Computed values

interstitial O in amorphous Ga-Zn-O with an Ga/Zn atomic ratio of 2/1, at a site where it rests at charge 0 as a peroxide ion, with O bonded to Ga at 1.95 Å, Zn at 2.03 Å, Ga at 2.03 Å, and O bonded to Ga at 1.99 Å, Zn at 2.22 Å, Fermi level at the conduction band minimum, against ½O2 / r²SCAN (remark: a learned potential made the glass; not checked against measurements, and a related check on crystals missed; one site in one model) / E_f (q = 0) 1.24 eV
Ga on As's site near the interface of HfO2 on GaAs(110), 7.3 Å into the GaAs from interface 1, the upper (110) face of GaAs against HfO2, at a site bonded to 4 Ga, Fermi level at the VBM of GaAs, against α-Ga and grey As / r²SCAN (remark: one site in one model; not checked against measurements) / E_f (q = +2) 3.24 eV / E_f (q = +1) 2.58 eV / E_f (q = 0) 2.45 eV / E_f (q = -1) 2.63 eV / E_f (q = -2) 3.10 eV
Al(iPr-amd)I adsorbed on Al/Cu-terminated η2-CuAl(001) (axes b < c < a), iPr-amd: N,N'-diisopropylacetamidinate / r2SCAN+rVV10//rev-vdW-DF2 (remark: the same calculation in rev-vdW-DF2 missed its lab check) / ΔEf (vs. Al(s), CH4(g), NH3(g), HI(g), H2(g)) 3.42 eV
Ge on Si's site near the interface of HfO2/SiO2 on Si(001), 0.2 Å into the amorphous HfO2 from interface 2, the first interface of SiO2 with HfO2, at a site bonded to 4 O, Fermi level at the VBM of Si, against Ge and Si / HISS (remark: one site in one model; not checked against measurements) / E_f (q = 0) 4.00 eV
Zn substituting for Al near the a-Al2O3/a-In3GaZn2O8 interface, 5.2 Å into the amorphous Al2O3 from interface 1, at a site bonded to 5 O, Fermi level at the VBM of amorphous In3GaZn2O8, against hcp Zn and fcc Al / r²SCAN (remark: one site in one model; not checked against measurements) / E_f (q = 0) 6.12 eV / E_f (q = -1) 6.33 eV
CH3CH on the Al-terminated (110) surface of D0₂₃ ZrAl3 / r2SCAN+rVV10//rev-vdW-DF2 (remark: the same calculation in rev-vdW-DF2 missed its lab check) / formation energy with CH4(g) and H2(g) as reference states 1.29 eV
interstitial H near the interface of GeO2 on Ge(001), 5.0 Å into the amorphous GeO2 from interface 1, bonded to 1 O at charge +1, bonded to 1 O at charge -1, Fermi level at the VBM of Ge, against H2 molecules / r²SCAN (remark: one site in one model; its depth differs with its charge; not checked against measurements) / E_f (q = +1) 0.21 eV
atomic H adsorbed on Co/Si-terminated CoSi(100) precovered with 0.6 iPr-dad per nm², 1.56 nm² cell, iPr-dad: 1,4-diisopropyl-1,4-diazabutadiene / RPBE//rev-vdW-DF2 (remark: the same calculation in rev-vdW-DF2 missed its lab check on clean surfaces) / ΔE_form, H2(g) reference -0.14 eV
interstitial oxygen near the interface of an Al2O3 layer on Ga-terminated GaAs(001), 0.5 Å into the GaAs from interface 2, the lower cation-terminated (001) face of GaAs against Al2O3, bonded to 1 As + 1 Ga at charge 0, bonded to 1 Al + 2 Ga at charge -2, Fermi level at the VBM of GaAs, against O2 molecules / HSE06 (remark: one site in one model; not checked against measurements) / E_f (q = 0) -1.22 eV
C2H5 adsorbed on Rh(111) with a precoverage of 3.0 CH2CHCH2 nm⁻², cell cross-section 1.01 nm^2 / optB88-vdW//rev-vdW-DF2 (remark: the same calculation in rev-vdW-DF2 missed its lab check on clean surfaces) / formation energy with CH4(g) and H2(g) as reference states 0.99 eV / weakening of adsorption relative to the clean surface (positive if weaker) 0.09 eV
NH2NH adsorbed on Ir(111) precovered with 7.8 Cl per nm², 1.03 nm² cell / rev-vdW-DF2 (remark: this method missed its lab check on clean surfaces; the search may have missed a lower arrangement of the layer) / formation energy with NH3(g) and H2(g) as reference states 0.66 eV / weakening of adsorption relative to the clean surface (positive if weaker) 0.32 eV
interstitial O atom in the vicinity of the a-Al2O3/a-InGa3Zn2O8 interface, 4.4 Å into the amorphous InGa3Zn2O8 from interface 1, bonded to 1 In + 2 O at charge +2, bonded to 1 Ga + 1 In + 1 Zn at charge -2, Fermi level at the VBM of amorphous InGa3Zn2O8, against O2 molecules / HSE06 (remark: one site in one model; not checked against measurements) / E_f (q = 0) 0.92 eV
interstitial O near the interface of amorphous La2O3 on amorphous SiO2, 5.3 Å into the amorphous La2O3 from interface 1, bonded to 3 La + 1 O at charge +2, bonded to 4 La at charge -2, Fermi level at the VBM of amorphous La2O3, against O2 molecules / HISS (remark: one site in one model; not checked against measurements) / E_f (q = +2) -3.82 eV / E_f (q = +1) -1.42 eV / E_f (q = 0) -0.33 eV
Si substituting for Ga near the a-Al2O3/a-InGaZnO4 interface, 0.3 Å into the amorphous InGaZnO4 from interface 2, at a site bonded to 5 O, Fermi level at the VBM of amorphous InGaZnO4, against Si and α-Ga / HISS (remark: one site in one model; not converged with the cell's size; an unsure charge correction; a hybrid's energy for a metal is a doubtful reference; not checked against measurements) / E_f (q = +3) -8.81 eV
SiH3SiH2SiH2* on (CH3)3CN-precovered Si-terminated t-MoSi2(112) (2.4 (CH3)3CN per nm²), cell cross-section 1.65 nm^2 / rev-vdW-DF2 (remark: this method missed its lab check on clean surfaces) / formation energy with SiH4(g) and H2(g) as reference states -0.44 eV
Al(C2H5)3Cl(ads) on Ni2Al3(10-11) with Al termination / rev-vdW-DF2 (remark: this method missed its lab check) / formation energy relative to Al(s), CH4(g), HCl(g) and H2(g) 1.10 eV
near-interface O vacancy in HfO2/SiO2/strained Si0.75Ge0.25(001) (in-plane lattice constant of Si), 1.3 Å into the amorphous SiO2 from interface 1, the upper (001) face of Si0.75Ge0.25 against SiO2, at a site bonded to 2 Si, Fermi level at the VBM of Si0.75Ge0.25, against O2 molecules / HSE06 (remark: one site in one model; not converged with the cell's size; not checked against measurements) / E_f (q = +2) 6.77 eV / E_f (q = +1) 6.92 eV
cyclo[C(CH2CH3)CH2CH2CH2CH2]* on Al/Ru-terminated RuAl(110) / r2SCAN+rVV10//rev-vdW-DF2 (remark: the same calculation in rev-vdW-DF2 missed its lab check; some starts fell apart, so it may be short-lived; the slab's lower magnetic state isn't used) / formation energy with CH4(g) and H2(g) as reference states 5.01 eV
adsorbed SiHI2 on NiSi(111) (mixed Ni/Si termination, CH2CHCH2 precoverage 1.7 nm⁻²), cell cross-section 1.16 nm^2 / optB88-vdW//rev-vdW-DF2 (remark: the same calculation in rev-vdW-DF2 missed its lab check on clean surfaces; an adsorbed state may be short-lived) / ΔEf (vs. HI(g), SiH4(g), H2(g)) -2.78 eV / weakening of adsorption relative to the clean surface (positive if weaker) 0.02 eV
atomic H on tetragonal-phase WSi2(112), Si termination, precovered by 9.6 CO groups per nm², cell cross-section 1.24 nm^2 / r2SCAN+rVV10//rev-vdW-DF2 (remark: the same calculation in rev-vdW-DF2 missed its lab check on clean surfaces; the surface itself rearranges; the layer rearranges into a lower form than its reference; the search may have missed a lower arrangement of the layer; may include a further rebuilding of the surface; the layer is metastable) / ΔE_form, H2(g) reference 2.00 eV / weakening of adsorption relative to the clean surface (positive if weaker) 2.69 eV
La on Si's site near the interface of SiO2 on Si(001) (model 3), 2.0 Å into the amorphous SiO2 from interface 2, at a site bonded to 4 O, Fermi level at the VBM of Si, against double hcp La and Si / HSE06 (remark: one site in one model; a hybrid's energy for a metal is a doubtful reference; not checked against measurements) / E_f (q = -1) 0.66 eV
O vacancy near the interface of a SiO2 layer on the polar faces of Al0.25Ga0.75N, N-face (000-1) Al0.25Ga0.75N/a-SiO2 interface 2, site 1.4 Å into the SiO2, bonded to 2 Si, EF = E_VBM of Al0.25Ga0.75N, μ from O2 molecules / r²SCAN (remark: one site in one model; not converged with the cell's size; not checked against measurements) / E_f (q = +2) 2.23 eV
SiH2I on the N(CH3)2-modified Mo3Si(110) slab (silicon termination, initial N(CH3)2 surface density 3.7 per nm²), cell cross-section 1.35 nm^2 / RPBE//rev-vdW-DF2 (remark: the same calculation in rev-vdW-DF2 missed its lab check on clean surfaces; the search may have missed a lower arrangement of the layer) / ΔEf (vs. SiH4(g), HI(g), H2(g)) -0.78 eV
Sc(cyclo[CCHCHCHCH])(Me-amd)Cp adsorbed on Sc/Si-terminated ScSi(010) (axes c < a < b), Me-amd: N,N'-dimethylacetamidinate / r2SCAN+rVV10//rev-vdW-DF2 (remark: the same calculation in rev-vdW-DF2 missed its lab check; an adsorbate's ring lies on the surface, and has nearly left its metal) / formation energy relative to Sc(s), CH4(g), NH3(g) and H2(g) 11.72 eV